First-principles data

When cubic Rb2AgNiF6 (110) in Fm-3m (5.9 Å film) is calculated with r²SCAN, the surface energy per unit area is 0.5 J/m².
We ran HSE12s on the (010) surface of ScHf5C6 in C2/m (14.7 Å film) and found that its vacuum work function is 3.9 eV.
We ran r²SCAN+D3(BJ)-ATM on a neutral silicon monovacancy (V_{Si}) in monoclinic Ti8PdSi2Sb4 in C2 (30-atom cell, from the pure elements) and found that its formation energy is 4.3 eV.
We ran GGA-PBEsol on rhombohedral Ba3SiGe2O9 in R-3m and found that its formation energy is -2.6 eV atom⁻¹.
We ran r²SCAN+SOC on a neutral S vacancy (site 8 of 8) in Ta2NbWS8 in P3m1 (48-atom cell) (remark: doubtful: the cells may differ in a second way, such as a distortion that only some of them made, so their differences needn't come from the stated change) and found that its N(E) within ~0.4 eV of EF is 0.488 states/eV per atom.
We ran BEEF-vdW on the (10-10) surface of LuCuIn in P-62m (18.9 Å film) and found that its vacuum work function is 3.7 eV.
We ran GGA-PBEsol on orthorhombic Ba2AuZn3 in Fmmm and found that its N(E) within ~0.4 eV of EF is 0.672 states/eV per atom.
When bcc tantalum (311) (3.5 Å film) is calculated with PET-MAD-S 1.6 (machine-learned potential), the surface energy per unit area is 2.9 J/m². Experimentally, Ta (Im-3m) has a mean surface energy of 2.5 J/m² (at the melting point).
We ran HSE on C1b MnPtSn and found that its magnetization M is 1.4 Bohr magnetons per atom. Measurements on MnPtSn (F-43m) find a saturation moment per atom of 1.17 μB (ground state).
When VTe2H in R3m is calculated with LDA, the directional harmonic mean hole mass ⟨1/mh*⟩⁻¹ is 0.428 m₀.
We ran r²SCAN+D3(BJ)-ATM on the (100) surface of Sc5SiTe4 in I4/m (4.5 Å film) and found that its vacuum work function is 3.5 eV.
We ran r²SCAN on Nb substituting for Al (next to 8 Al and 4 Ti) in TiAl2 in I41/amd (1 in 16) and found that its N(E) within ~0.4 eV of EF is 0.475 states/eV per atom.
We ran DD-r²SCANH on monoclinic Mg5NiO6 in C2/m and found that its calculated largest spacing between adjacent energy levels near the Fermi level is 7.064 eV, its calculated occupied-unoccupied gap is 7.064 eV and its maximum spin magnetic moment on a single atom is 1.748 μB.
We ran SOGGA11 on monoclinic InGa2Al2BAs6 in Cm and found that its formation energy referenced to the Cm phases of Ga3Al2BAs6 and In3Al2BAs6 is 2.753 meV per atom.
We ran r²SCAN on a neutral gallium monovacancy (V_{Ga}) (9-fold site) in tetragonal SrPtGa6 in P4/mmm (32-atom cell) and found that its average outward breathing displacement of the defect's nearest neighbours is -0.057 angstrom and its greatest distance moved by any host atom is 0.241 angstrom.
We ran PET-OMat-S (machine-learned potential) on a neutral Au-on-Ca antisite in CaPtAuAl2 in P4/nmm (30-atom cell, from the pure elements) and found that its formation energy is 2.3 eV.
When Hf2NbB6 in P6/mmm is calculated with BLYP, the formation energy is -0.8 eV atom⁻¹.
We ran r²SCAN on TaNbSi2P2 in P4mm and found that its N(E) within ~0.4 eV of EF is 0.220 states/eV per atom.
When hexagonal Ba2Au6Ge3 (10-10) in P-62m (20.5 Å film) is calculated with HSE, the vacuum work function is 3.2 eV.
When triclinic MnFeAu4Ag12 in P-1 is calculated with GGA-PBEsol, the bulk elastic modulus is 132 GPa.
We ran GGA-PBEsol on a substitutional cadmium impurity at the zinc site (Cd_{Zn}) (12-fold site) in monoclinic YPd4Zn8 in C2/m (1 in 16) and found that its N(E) within ~0.4 eV of EF is 0.438 states/eV per atom.
We ran r²SCAN on F substituting for O in IrO2 in Pa-3 (6.25% F) and found that its lattice parameter a is 4.918 angstrom, its average bond length at the dopant site (3 nearest neighbors) is 2.088 angstrom and its ΔV_atom/V_atom is 0.972 %.
When triclinic Ga5Al3PAs7 in P1 is calculated with HISS, the calculated largest spacing between adjacent energy levels near the Fermi level is 2.314 eV and the calculated occupied-unoccupied gap is 2.314 eV.
We ran r²SCAN on tetragonal Ca5Mg4Y in P4/mmm and found that its calculated E_gap is 0.0 eV.
We ran PET-OMAD-S+D3(BJ) (machine-learned potential) on orthorhombic Au2SnS2Te in Cmc21 (remark: doubtful: it relaxed to a cell whose proportions differ from the given one's by over 8%) and found that its shear modulus (VRH average) is 9.56 GPa, its Young's modulus (Voigt–Reuss–Hill average) is 26.22 GPa, its ω_max(Γ) of the simulation cell is 369.5 cm⁻¹, its νH is 0.371, its longitudinal sound velocity vl (polycrystalline) is 2.392 km/s and its transverse acoustic velocity vT in polycrystalline form is 1.083 km/s.
When a neutral sulfur antisite on the selenium site (S_{Se}) in tetragonal Pb2Sn2S3Se in P4mm (32-atom cell) is calculated with GGA-PBEsol, the calculated occupied-unoccupied gap is 0.021 eV.
When tetragonal Sr2Ca2SbBiO (100) in I4mm (9.5 Å film) is calculated with HSE, the VBM depth below vacuum is 2.8 eV.
When a neutral S vacancy in HfZrTaS6 in P312 (27-atom cell, from the pure elements) is calculated with HSE06+D3(BJ) (remark: doubtful: it includes the strain energy of another functional's geometry), the formation energy is 3.8 eV.
When a substitutional vanadium impurity at the copper site in 3R β-CuCNS in R3m (6.25% V) is calculated with PBEsol+SOC, the M_tot per cell is 4.001 μB, the maximum spin magnetic moment on a single atom is 2.713 μB and the magnitude of the largest atomic orbital magnetic moment is 0.138 μB.
When monoclinic Sn5S6 (010) in C2/m (11.2 Å film) is calculated with HSE, the E_vac − E_CBM is 4.1 eV.
When tetragonal MoCr8 (101) in I4/mmm (5.4 Å film) is calculated with v2-sregTM, the vacuum work function is 4.2 eV.
We ran HSE on a substitutional aluminum impurity at the iron site (Al_{Fe}) in cubic V3Fe in Pm-3n (1 in 8) and found that its substitution energy E_sub is -1.4 eV.